Relaxed structures from a DFT study of Ag at the coincidence interface of Ru(0001) with N-terminated TiN(111)

They can include metastable forms and reference structures, such as a clean host or a free molecule. Learned potentials proposed many of the starting structures, and made any amorphous part.

A periodic cell (AgN52Ru95Ti39), relaxed in r2SCAN with the first 42 atoms held:
187
Lattice="10.8172 0 0 -5.4086 9.368 0 0 0 21.232" pbc="T T T"
Ti 9.142 0.447 17.533
Ti 2.053 4.12 17.533
Ti -0.006 6.266 17.526
Ti 2.904 6.96 17.526
Ti -2.039 8.423 17.533
Ti 0.849 9.133 17.526
Ti 4.146 1.973 17.613
Ti 7.047 2.635 17.568
Ti -0.863 3.334 17.613
Ti 4.995 4.84 17.568
Ti -2.886 5.515 17.568
Ti 5.872 7.684 17.613
Ti 1.249 1.207 17.658
N 6.658 4.33 18.434
N 5.812 1.442 18.498
N 8.687 2.13 18.496
N 3.737 3.673 18.496
N -1.236 5.042 18.498
N 4.58 6.506 18.498
N -3.269 7.188 18.496
N 1.652 5.78 18.646
N -0.401 7.94 18.646
N 2.496 8.638 18.646
N 2.963 0.699 18.653
N 0.832 2.946 18.653
N 5.36 9.345 18.653
Ru 1.287 4.35 20.306
Ru -1.457 8.971 20.306
Ru 3.917 9.037 20.306
Ru 2.669 1.918 20.371
Ru 5.381 1.933 20.412
Ru 8.085 2.048 20.424
Ru -0.076 2.082 20.371
Ru 3.967 4.235 20.424
Ru 6.658 4.33 20.426
Ru -1.445 4.423 20.412
Ru 2.571 6.641 20.393
Ru 5.22 6.634 20.412
Ru -2.897 6.708 20.424
Ru -0.116 6.714 20.393
Ru -4.254 8.991 20.371
Ru 1.291 9.004 20.393
Ru -0.099 0.434 1.206
Ru 2.603 0.414 1.205
Ru 5.303 0.411 1.22
Ru 8.022 0.426 1.208
Ru 3.96 2.748 1.235
Ru -1.43 2.774 1.236
Ru 1.267 2.763 1.21
Ru -2.806 5.109 1.246
Ru -0.079 5.102 1.223
Ru 2.611 5.102 1.214
Ru 5.314 5.1 1.247
Ru 1.257 7.449 1.21
Ru -4.166 7.46 1.236
Ru -1.451 7.45 1.213
Ru 3.956 7.463 1.222
Ru 6.671 2.771 1.254
Ru 1.274 4.322 3.343
Ru -0.086 6.663 3.341
Ru 2.62 6.659 3.343
Ru -1.439 8.996 3.339
Ru 1.271 9.005 3.348
Ru 3.969 9.008 3.338
Ru -0.079 1.983 3.354
Ru 2.622 1.972 3.355
Ru 5.333 1.973 3.354
Ru 8.032 1.985 3.353
Ru -1.435 4.331 3.366
Ru 3.977 4.314 3.366
Ru 6.676 4.32 3.364
Ru -2.792 6.663 3.353
Ru 5.315 6.657 3.354
Ru -4.146 9.004 3.351
Ru -0.068 0.406 5.492
Ru 2.632 0.419 5.49
Ru 5.333 0.404 5.504
Ru 8.041 0.399 5.494
Ru -1.419 2.754 5.491
Ru 1.274 2.757 5.495
Ru 3.974 2.759 5.492
Ru 6.683 2.754 5.511
Ru -2.769 5.098 5.499
Ru -0.074 5.093 5.525
Ru 2.636 5.098 5.519
Ru 5.341 5.104 5.508
Ru -4.123 7.442 5.494
Ru -1.421 7.439 5.511
Ru 1.28 7.443 5.515
Ru 3.988 7.438 5.514
Ru -0.059 1.963 7.598
Ru 2.639 1.976 7.601
Ru 5.326 1.954 7.59
Ru 8.062 1.968 7.583
Ru 1.295 4.313 7.619
Ru 6.698 4.327 7.609
Ru -2.762 6.631 7.63
Ru -0.049 6.648 7.644
Ru 5.356 6.642 7.646
Ru 2.639 6.66 7.643
Ru -4.11 8.996 7.603
Ru -1.417 8.996 7.616
Ru 3.999 9 7.604
Ru -1.43 4.306 7.67
Ru 4.029 4.315 7.652
Ru 1.281 9.005 7.671
Ru 1.233 2.753 9.647
Ru 8.088 0.293 9.713
Ru -0.04 0.358 9.657
Ru 2.664 0.468 9.656
Ru -1.4 2.654 9.697
Ru 3.891 2.826 9.717
Ru -0.069 5.072 9.724
Ru 2.62 5.125 9.691
Ru -4.008 7.446 9.678
Ru 1.3 7.422 9.722
Ru 4.042 7.418 9.673
Ru -1.355 7.465 9.669
Ru 5.308 0.373 9.767
Ag 6.668 2.733 9.779
Ru -2.666 5.118 9.819
Ru 5.353 5.21 9.833
N 6.647 4.437 11.439
N 1.612 5.8 11.439
N 5.775 1.407 11.54
N 8.721 2.178 11.547
N -1.269 5.089 11.469
N 4.516 6.5 11.487
N -0.427 7.961 11.472
N 2.453 8.652 11.496
N 10.762 0.043 11.635
N 2.892 0.704 11.634
N 0.831 2.923 11.617
N 3.695 3.602 11.562
N -3.387 7.258 11.601
Ti 7.476 0.981 12.545
Ti -0.434 1.741 12.511
Ti 2.478 2.391 12.514
Ti 5.391 3.111 12.493
Ti 8.292 3.889 12.503
Ti 3.268 5.28 12.546
Ti 6.16 6.048 12.52
Ti -1.708 6.779 12.527
Ti 4.102 8.191 12.537
Ti -3.804 8.919 12.513
Ti 4.563 0.227 12.579
Ti 0.387 4.611 12.559
Ti 1.227 7.46 12.579
N 7.048 2.669 13.818
N -0.863 3.383 13.841
N 4.973 4.825 13.817
N -2.93 5.543 13.828
N -0.027 6.264 13.825
N 2.895 6.98 13.827
N 0.812 9.142 13.838
N 9.129 0.49 13.855
N 1.226 1.22 13.896
N 4.143 1.948 13.855
N 2.05 4.103 13.851
N 5.802 7.708 13.867
N -2.101 8.424 13.872
Ti 5.806 1.441 15.043
Ti 8.718 2.175 15.039
Ti 3.726 3.63 15.041
Ti 6.638 4.341 15.009
Ti -1.241 5.063 15.041
Ti 1.649 5.803 15.042
Ti 4.538 6.518 15.042
Ti -0.413 7.918 15.044
Ti 2.455 8.653 15.043
Ti 10.798 0.012 15.077
Ti 2.901 0.741 15.08
Ti 0.814 2.906 15.072
Ti -3.333 7.221 15.05
N 7.484 0.971 16.24
N 5.393 3.134 16.214
N 8.312 3.855 16.213
N 3.31 5.295 16.241
N 6.227 6.023 16.216
N -1.674 6.743 16.243
N 4.569 0.252 16.257
N -0.416 1.696 16.286
N 2.479 2.403 16.288
N 0.407 4.578 16.258
N 1.239 7.457 16.267
N 4.147 8.181 16.259
N -3.761 8.912 16.289

A periodic cell (AgN52Ru95Ti39), relaxed in r2SCAN with the first 42 atoms held:
187
Lattice="10.8172 0 0 -5.4086 9.368 0 0 0 21.232" pbc="T T T"
Ti 9.142 0.447 17.533
Ti 2.053 4.12 17.533
Ti -0.006 6.266 17.526
Ti 2.904 6.96 17.526
Ti -2.039 8.423 17.533
Ti 0.849 9.133 17.526
Ti 4.146 1.973 17.613
Ti 7.047 2.635 17.568
Ti -0.863 3.334 17.613
Ti 4.995 4.84 17.568
Ti -2.886 5.515 17.568
Ti 5.872 7.684 17.613
Ti 1.249 1.207 17.658
N 6.658 4.33 18.434
N 5.812 1.442 18.498
N 8.687 2.13 18.496
N 3.737 3.673 18.496
N -1.236 5.042 18.498
N 4.58 6.506 18.498
N -3.269 7.188 18.496
N 1.652 5.78 18.646
N -0.401 7.94 18.646
N 2.496 8.638 18.646
N 2.963 0.699 18.653
N 0.832 2.946 18.653
N 5.36 9.345 18.653
Ru 1.287 4.35 20.306
Ru -1.457 8.971 20.306
Ru 3.917 9.037 20.306
Ru 2.669 1.918 20.371
Ru 5.381 1.933 20.412
Ru 8.085 2.048 20.424
Ru -0.076 2.082 20.371
Ru 3.967 4.235 20.424
Ru 6.658 4.33 20.426
Ru -1.445 4.423 20.412
Ru 2.571 6.641 20.393
Ru 5.22 6.634 20.412
Ru -2.897 6.708 20.424
Ru -0.116 6.714 20.393
Ru -4.254 8.991 20.371
Ru 1.291 9.004 20.393
Ru -0.108 0.436 1.211
Ru 2.595 0.419 1.211
Ru 5.293 0.414 1.219
Ru 8.014 0.43 1.208
Ru -1.439 2.776 1.239
Ru 1.258 2.769 1.211
Ru 3.95 2.751 1.239
Ru 6.662 2.775 1.247
Ru -2.814 5.112 1.247
Ru -0.086 5.108 1.218
Ru 2.601 5.105 1.208
Ru 5.307 5.105 1.247
Ru -4.175 7.465 1.239
Ru -1.461 7.457 1.208
Ru 1.248 7.453 1.216
Ru 3.947 7.47 1.219
Ru 8.011 1.993 3.35
Ru -2.814 6.671 3.35
Ru -0.107 6.673 3.343
Ru 2.601 6.669 3.342
Ru 1.251 9.015 3.342
Ru -0.1 1.992 3.358
Ru 2.602 1.982 3.358
Ru 5.314 1.982 3.355
Ru -1.456 4.341 3.356
Ru 1.255 4.332 3.353
Ru 3.957 4.324 3.35
Ru 6.658 4.33 3.357
Ru 5.296 6.666 3.355
Ru -4.166 9.014 3.357
Ru -1.457 9.006 3.353
Ru 3.947 9.019 3.352
Ru -0.105 0.422 5.502
Ru 2.604 0.43 5.502
Ru 5.294 0.435 5.51
Ru 8.008 0.429 5.505
Ru -1.457 2.764 5.494
Ru 1.242 2.773 5.502
Ru 3.946 2.772 5.493
Ru 6.648 2.777 5.5
Ru -2.81 5.102 5.501
Ru -0.106 5.101 5.51
Ru 2.602 5.112 5.504
Ru 5.313 5.115 5.5
Ru -4.157 7.458 5.494
Ru -1.458 7.452 5.504
Ru 1.247 7.454 5.525
Ru 3.962 7.459 5.51
Ru -0.106 1.98 7.605
Ru 2.594 1.993 7.605
Ru 5.305 2.002 7.643
Ru 7.986 2.003 7.624
Ru -1.469 4.323 7.643
Ru 1.259 4.335 7.621
Ru 3.977 4.341 7.624
Ru -2.812 6.646 7.625
Ru -0.112 6.666 7.611
Ru 2.609 6.67 7.61
Ru 5.316 6.664 7.642
Ru -4.154 9.017 7.605
Ru -1.458 9.001 7.622
Ru 1.245 9.024 7.611
Ru 3.942 9.022 7.622
Ru 6.656 4.33 7.676
Ru -0.076 0.378 9.66
Ru 8.023 0.428 9.721
Ru 2.627 0.476 9.659
Ru 5.263 0.516 9.707
Ru -1.496 2.673 9.672
Ru 1.191 2.77 9.66
Ru 3.889 2.851 9.671
Ru -0.163 5.032 9.706
Ru 2.593 5.098 9.719
Ru 4.047 7.442 9.706
Ru -4.061 7.466 9.672
Ru -1.469 7.467 9.72
Ru 6.585 2.727 9.787
Ru -2.739 5.069 9.784
Ru 5.303 5.195 9.785
Ag 1.245 7.452 9.816
N 6.659 4.329 11.299
N 5.857 1.43 11.486
N -1.245 5.087 11.488
N 1.665 5.747 11.515
N 4.547 6.475 11.486
N -0.435 7.948 11.514
N 2.519 8.665 11.514
N 10.792 0.025 11.634
N 2.913 0.695 11.633
N 8.773 2.161 11.57
N 0.862 2.904 11.634
N 3.723 3.584 11.57
N -3.335 7.246 11.568
Ti 7.527 0.963 12.546
Ti -0.394 1.716 12.519
Ti 2.513 2.377 12.517
Ti 5.418 3.1 12.487
Ti 8.347 3.872 12.487
Ti 3.308 5.263 12.545
Ti 6.215 6.023 12.486
Ti -1.674 6.767 12.547
Ti -3.776 8.898 12.518
Ti 4.594 0.229 12.553
Ti 0.427 4.593 12.552
Ti 1.25 7.454 12.597
Ti 4.139 8.171 12.552
N 4.169 1.939 13.848
N 7.069 2.66 13.811
N -0.843 3.37 13.849
N 5.006 4.81 13.811
N -2.917 5.522 13.811
N -0.004 6.251 13.832
N 2.918 6.969 13.832
N 5.832 7.682 13.847
N 0.835 9.14 13.833
N 9.159 0.48 13.864
N 1.25 1.208 13.902
N 2.073 4.09 13.864
N -2.075 8.422 13.865
Ti 5.822 1.43 15.04
Ti 8.732 2.168 15.044
Ti 3.748 3.616 15.044
Ti 6.659 4.33 15.002
Ti -1.23 5.057 15.04
Ti 1.671 5.797 15.048
Ti 4.565 6.505 15.039
Ti -3.323 7.207 15.044
Ti -0.396 7.916 15.049
Ti 2.474 8.647 15.049
Ti 0.001 0 15.078
Ti 2.919 0.73 15.078
Ti 0.827 2.893 15.078
N 7.495 0.965 16.242
N 5.407 3.128 16.214
N 8.325 3.848 16.214
N 3.325 5.289 16.242
N 6.243 6.015 16.213
N -1.662 6.738 16.242
N 4.58 0.248 16.258
N -0.404 1.687 16.287
N 2.491 2.399 16.287
N 0.415 4.572 16.258
N 1.25 7.453 16.269
N 4.162 8.171 16.258
N -3.748 8.905 16.287

A periodic cell (AgN52Ru95Ti39), relaxed in r2SCAN with the first 42 atoms held:
187
Lattice="10.8172 0 0 -5.4086 9.368 0 0 0 21.232" pbc="T T T"
Ti 9.142 0.447 17.533
Ti 2.053 4.12 17.533
Ti -0.006 6.266 17.526
Ti 2.904 6.96 17.526
Ti -2.039 8.423 17.533
Ti 0.849 9.133 17.526
Ti 4.146 1.973 17.613
Ti 7.047 2.635 17.568
Ti -0.863 3.334 17.613
Ti 4.995 4.84 17.568
Ti -2.886 5.515 17.568
Ti 5.872 7.684 17.613
Ti 1.249 1.207 17.658
N 6.658 4.33 18.434
N 5.812 1.442 18.498
N 8.687 2.13 18.496
N 3.737 3.673 18.496
N -1.236 5.042 18.498
N 4.58 6.506 18.498
N -3.269 7.188 18.496
N 1.652 5.78 18.646
N -0.401 7.94 18.646
N 2.496 8.638 18.646
N 2.963 0.699 18.653
N 0.832 2.946 18.653
N 5.36 9.345 18.653
Ru 1.287 4.35 20.306
Ru -1.457 8.971 20.306
Ru 3.917 9.037 20.306
Ru 2.669 1.918 20.371
Ru 5.381 1.933 20.412
Ru 8.085 2.048 20.424
Ru -0.076 2.082 20.371
Ru 3.967 4.235 20.424
Ru 6.658 4.33 20.426
Ru -1.445 4.423 20.412
Ru 2.571 6.641 20.393
Ru 5.22 6.634 20.412
Ru -2.897 6.708 20.424
Ru -0.116 6.714 20.393
Ru -4.254 8.991 20.371
Ru 1.291 9.004 20.393
Ru -0.098 0.444 1.206
Ru 2.603 0.424 1.206
Ru 5.303 0.42 1.219
Ru 8.023 0.435 1.209
Ru -1.43 2.781 1.247
Ru 1.267 2.773 1.206
Ru 3.96 2.759 1.239
Ru 6.671 2.781 1.247
Ru -2.806 5.117 1.247
Ru -0.078 5.112 1.219
Ru 2.609 5.112 1.213
Ru -4.166 7.469 1.24
Ru -1.452 7.461 1.209
Ru 1.258 7.458 1.208
Ru 3.957 7.476 1.224
Ru 5.318 5.111 1.252
Ru -0.084 6.684 3.338
Ru 2.622 6.681 3.342
Ru -1.438 9.019 3.335
Ru 1.271 9.026 3.336
Ru 3.969 9.034 3.349
Ru -0.079 2.006 3.361
Ru 2.624 1.994 3.353
Ru 5.332 1.994 3.353
Ru 8.032 2.005 3.353
Ru 1.275 4.345 3.352
Ru 3.977 4.338 3.355
Ru 6.68 4.343 3.372
Ru -1.434 4.352 3.36
Ru -2.794 6.682 3.353
Ru 5.316 6.679 3.359
Ru -4.146 9.025 3.353
Ru -0.068 0.436 5.491
Ru 8.039 0.442 5.501
Ru 2.636 0.451 5.49
Ru 5.333 0.452 5.508
Ru -1.423 2.787 5.513
Ru 1.284 2.793 5.488
Ru 3.981 2.795 5.489
Ru 6.677 2.798 5.495
Ru -2.775 5.13 5.504
Ru -0.065 5.135 5.512
Ru 2.631 5.133 5.519
Ru 5.351 5.136 5.514
Ru -4.122 7.475 5.496
Ru -1.42 7.476 5.504
Ru 1.281 7.474 5.503
Ru 3.991 7.484 5.52
Ru -0.043 2.009 7.584
Ru 2.647 2.016 7.594
Ru 5.352 2.035 7.644
Ru 8.003 2.019 7.587
Ru -1.419 4.372 7.63
Ru 1.286 4.354 7.639
Ru 4.022 4.371 7.626
Ru -2.76 6.673 7.629
Ru -0.052 6.694 7.638
Ru 2.65 6.711 7.632
Ru 5.354 6.695 7.642
Ru -4.106 9.04 7.595
Ru -1.42 9.041 7.605
Ru 1.285 9.042 7.628
Ru 3.992 9.067 7.634
Ru 6.722 4.351 7.691
Ru 0.003 0.365 9.667
Ru 7.999 0.355 9.716
Ru 2.671 0.5 9.656
Ru 5.339 0.508 9.68
Ru 1.291 2.787 9.674
Ru 3.93 2.888 9.667
Ru 2.624 5.176 9.678
Ru -4.006 7.496 9.668
Ru -1.339 7.519 9.681
Ru 1.309 7.498 9.669
Ru 4.035 7.469 9.695
Ag -1.427 2.735 9.773
Ru 6.571 2.776 9.847
Ru -2.695 5.186 9.828
Ru 0.005 5.198 9.778
Ru 5.359 5.228 9.786
N 6.641 4.33 11.305
N -1.27 5.029 11.449
N 1.596 5.748 11.43
N 5.829 1.413 11.492
N 4.523 6.461 11.474
N -0.428 7.914 11.504
N 2.468 8.613 11.478
N 10.769 0.009 11.629
N 2.891 0.683 11.636
N 0.831 2.882 11.619
N 3.711 3.564 11.584
N -3.394 7.226 11.587
N 8.72 2.114 11.685
Ti 4.565 0.203 12.537
Ti 2.485 2.373 12.514
Ti 5.385 3.068 12.516
Ti 8.317 3.837 12.527
Ti 3.27 5.249 12.536
Ti 6.171 5.994 12.509
Ti -1.71 6.738 12.503
Ti -3.8 8.88 12.514
Ti 7.492 0.919 12.556
Ti -0.422 1.688 12.552
Ti 0.39 4.563 12.574
Ti 1.22 7.428 12.567
Ti 4.117 8.141 12.552
N 7.04 2.644 13.826
N 4.978 4.798 13.81
N -2.935 5.508 13.809
N -0.027 6.236 13.823
N 2.892 6.949 13.821
N 5.809 7.669 13.85
N 0.811 9.12 13.835
N 9.137 0.45 13.872
N 1.232 1.192 13.904
N 4.149 1.923 13.851
N -0.857 3.361 13.859
N 2.052 4.077 13.853
N -2.09 8.403 13.855
Ti 5.807 1.419 15.043
Ti 8.714 2.154 15.049
Ti 3.727 3.614 15.04
Ti 6.639 4.322 15.015
Ti -1.246 5.048 15.04
Ti 1.655 5.782 15.041
Ti 4.544 6.49 15.036
Ti -3.334 7.194 15.037
Ti -0.411 7.898 15.038
Ti 2.461 8.625 15.043
Ti 2.905 0.723 15.075
Ti 0.809 2.884 15.082
Ti 5.393 9.351 15.083
N 7.485 0.953 16.243
N 5.393 3.118 16.214
N 8.311 3.841 16.215
N 3.311 5.283 16.242
N 6.23 6.009 16.214
N -1.673 6.731 16.241
N 4.57 0.237 16.254
N -0.412 1.678 16.29
N 2.481 2.39 16.288
N 0.406 4.567 16.258
N 1.239 7.444 16.265
N 4.15 8.162 16.259
N -3.755 8.898 16.286

A periodic cell (AgN52Ru95Ti39), relaxed in r2SCAN with the first 42 atoms held:
187
Lattice="10.8172 0 0 -5.4086 9.368 0 0 0 21.232" pbc="T T T"
Ti 9.142 0.447 17.533
Ti 2.053 4.12 17.533
Ti -0.006 6.266 17.526
Ti 2.904 6.96 17.526
Ti -2.039 8.423 17.533
Ti 0.849 9.133 17.526
Ti 4.146 1.973 17.613
Ti 7.047 2.635 17.568
Ti -0.863 3.334 17.613
Ti 4.995 4.84 17.568
Ti -2.886 5.515 17.568
Ti 5.872 7.684 17.613
Ti 1.249 1.207 17.658
N 6.658 4.33 18.434
N 5.812 1.442 18.498
N 8.687 2.13 18.496
N 3.737 3.673 18.496
N -1.236 5.042 18.498
N 4.58 6.506 18.498
N -3.269 7.188 18.496
N 1.652 5.78 18.646
N -0.401 7.94 18.646
N 2.496 8.638 18.646
N 2.963 0.699 18.653
N 0.832 2.946 18.653
N 5.36 9.345 18.653
Ru 1.287 4.35 20.306
Ru -1.457 8.971 20.306
Ru 3.917 9.037 20.306
Ru 2.669 1.918 20.371
Ru 5.381 1.933 20.412
Ru 8.085 2.048 20.424
Ru -0.076 2.082 20.371
Ru 3.967 4.235 20.424
Ru 6.658 4.33 20.426
Ru -1.445 4.423 20.412
Ru 2.571 6.641 20.393
Ru 5.22 6.634 20.412
Ru -2.897 6.708 20.424
Ru -0.116 6.714 20.393
Ru -4.254 8.991 20.371
Ru 1.291 9.004 20.393
Ru -0.108 0.44 1.206
Ru 2.595 0.421 1.21
Ru 5.295 0.417 1.22
Ru 8.013 0.432 1.22
Ru -1.439 2.776 1.237
Ru 1.258 2.768 1.21
Ru 3.953 2.752 1.24
Ru 6.662 2.775 1.247
Ru -2.814 5.113 1.246
Ru -0.086 5.108 1.222
Ru 2.602 5.108 1.214
Ru 5.306 5.105 1.249
Ru -4.174 7.465 1.237
Ru -1.46 7.457 1.208
Ru 1.249 7.453 1.207
Ru 3.948 7.469 1.219
Ru 1.257 4.333 3.345
Ru -2.811 6.672 3.347
Ru -0.104 6.674 3.34
Ru -1.456 9.009 3.338
Ru 1.252 9.018 3.34
Ru 3.951 9.022 3.343
Ru -0.098 1.995 3.366
Ru 2.605 1.985 3.357
Ru 5.318 1.984 3.368
Ru 8.013 1.994 3.356
Ru -1.452 4.343 3.356
Ru 3.958 4.328 3.355
Ru 6.659 4.331 3.361
Ru 2.603 6.673 3.353
Ru 5.299 6.667 3.352
Ru -4.164 9.016 3.351
Ru -0.094 0.429 5.488
Ru 2.605 0.439 5.488
Ru 5.3 0.435 5.513
Ru 8.008 0.429 5.525
Ru -1.452 2.772 5.493
Ru 1.242 2.773 5.502
Ru 3.952 2.777 5.499
Ru 6.65 2.782 5.506
Ru -2.805 5.109 5.499
Ru -0.101 5.114 5.517
Ru 2.602 5.127 5.516
Ru 5.313 5.119 5.503
Ru -4.15 7.458 5.492
Ru -1.449 7.456 5.503
Ru 1.25 7.453 5.504
Ru 3.959 7.453 5.502
Ru -0.11 1.981 7.614
Ru 2.6 2.002 7.601
Ru 7.991 2.011 7.623
Ru -1.461 4.336 7.638
Ru 1.261 4.332 7.614
Ru 3.973 4.352 7.626
Ru -2.8 6.651 7.623
Ru 5.319 6.674 7.631
Ru -4.137 9.018 7.592
Ru -1.463 9.017 7.602
Ru 1.225 9.005 7.605
Ru 3.975 9.014 7.581
Ru 5.314 2.003 7.657
Ru 6.66 4.334 7.67
Ru -0.081 6.677 7.65
Ru 2.598 6.71 7.669
Ru 2.635 0.487 9.643
Ru -0.017 0.373 9.656
Ru 5.249 0.478 9.719
Ru -1.448 2.734 9.712
Ru 1.195 2.771 9.655
Ru 3.881 2.873 9.683
Ru -0.134 5.086 9.693
Ru 2.561 5.152 9.685
Ru 5.323 5.205 9.748
Ru 4.041 7.405 9.71
Ru -4.043 7.462 9.681
Ru -1.405 7.486 9.668
Ag 8.01 0.423 9.783
Ru 6.535 2.81 9.837
Ru -2.747 5.072 9.768
Ru 1.205 7.406 9.824
N 6.643 4.344 11.336
N 5.859 1.416 11.48
N -1.239 5.092 11.478
N 1.649 5.796 11.469
N 4.528 6.47 11.495
N -0.386 7.933 11.456
N 10.772 0.017 11.623
N 2.92 0.686 11.626
N 8.76 2.173 11.57
N 0.858 2.907 11.627
N 3.727 3.579 11.586
N -3.359 7.241 11.583
N 2.48 8.57 11.573
Ti -0.403 1.712 12.508
Ti 2.508 2.373 12.508
Ti 5.418 3.086 12.494
Ti 8.349 3.884 12.478
Ti 3.296 5.257 12.548
Ti 6.195 6.014 12.494
Ti -1.683 6.77 12.53
Ti -3.783 8.901 12.505
Ti 4.599 0.226 12.557
Ti 7.521 0.945 12.568
Ti 0.42 4.596 12.552
Ti 1.242 7.439 12.614
Ti 4.125 8.158 12.56
N 4.167 1.932 13.845
N 7.067 2.651 13.809
N -0.845 3.372 13.843
N 4.998 4.808 13.816
N -2.917 5.522 13.807
N -0.011 6.244 13.839
N 0.83 9.135 13.84
N 9.156 0.477 13.864
N 1.246 1.205 13.893
N 2.067 4.089 13.858
N 2.914 6.955 13.854
N 5.824 7.679 13.852
N -2.076 8.417 13.853
Ti 5.818 1.424 15.047
Ti 8.728 2.166 15.041
Ti 3.743 3.612 15.039
Ti 6.658 4.324 15.001
Ti -1.234 5.057 15.036
Ti 4.564 6.499 15.049
Ti -3.32 7.207 15.039
Ti -0.401 7.914 15.048
Ti 10.813 -0.001 15.076
Ti 2.915 0.725 15.073
Ti 0.827 2.892 15.071
Ti 1.664 5.787 15.054
Ti 2.471 8.644 15.053
N 7.494 0.964 16.244
N 5.405 3.126 16.213
N 8.323 3.846 16.213
N 3.322 5.285 16.242
N 6.241 6.014 16.212
N -1.665 6.736 16.242
N 4.577 0.246 16.258
N -0.405 1.687 16.286
N 2.488 2.396 16.286
N 0.414 4.569 16.257
N 1.246 7.45 16.271
N 4.161 8.17 16.26
N -3.75 8.904 16.286
